| Compound | Space group | System | Method | Result |
|---|---|---|---|---|
| rhombohedral Y3ScO6 (yttrium scandium oxide) | #148 | Y-site Mo, 1 in 12 | DFT-PBEsol | cell spin magnetic moment 3 Bohr magnetons |
| tetragonal Fe4CoSi (iron cobalt silicide) | #123 | - | r2SCAN+rVV10 | average volume per atom 11.3 Å3/atom |